DFT results

At the rev-vdW-DF2 level, the reaction TiI4* → TiI3* + I* on Al-terminated γ-TiAl(110) precovered with 3.7 CH3CH(CH2)CH3 per nm² (1.37 nm² surface supercell) (remark: the surface itself rearranges; the layer rearranges into a higher form than its reference, and a lower one may exist; may include a further rebuilding of the surface; DFT didn't follow the whole path) shows a TS Ti···I distance (bond cleavage) of 3.55 angstrom, a magnitude of the imaginary vibrational wavenumber at the saddle point, slab kept rigid of 17 cm⁻¹, a q_ads(TS), net Bader charge of -1.15 e and a zero-point energy correction to the forward activation energy of -0.01 eV.